Simulation summary

crystal; system; functional; remark; result
F-terminated Si(100)-(2×1) (one F per dimer atom); "etch step (*Si)2(*SiF)CF → the surface without it + CF2(g) (CF2 leaving, with its neighbour's F; C in place of the reacting Si atom), in-plane cell area of 1.18 nm²"; r2SCAN+rVV10; "for the first to leave a perfect terrace; its k-points omit Γ, so the gap may be too wide"; "highest occupied level of the slab (after the step, with any gaseous product gone, relative to vacuum) -6.37 eV; lowest unoccupied level of the slab (after the step, with any gaseous product gone, relative to vacuum) -5.62 eV"
reaction Mo(CH2CHCH2)Cp(CO)2(g) + 1/3 CH3OH(g) → Mo(s) + 8/3 CH2CCH2(g) + 1/3 HCHO(g) + 2 CO(g); -; ωB97M-V with measured sublimation enthalpies; this method missed its lab check; reaction enthalpy at 298 K 4.18 eV
the gas-phase dissociative electron attachment e⁻ + GeF(NH2) → GeF⁻ + NH2; -; r2SCAN-D4//ωB97X-D3(BJ); not checked against measurements; thermochemical threshold energy at 0 K 2.65 eV
CCC adsorbed on Ru(10-15) precovered with 14.8 O per nm²; 1.35 nm² cell; rev-vdW-DF2; "the layer rearranges into a higher form than its reference, and a lower one may exist; the search may have missed a lower arrangement of the layer"; "shortest bond from adsorbate C to surface Ru 1.96 Å; longest C-C bond length within the adsorbate 1.36 Å"